Calculated properties

crystal	symmetry	method	volume per atom [Å³ per atom]
triclinic Bi$_2$Si$_2$Zn	P-1	r2SCAN+rVV10	25.3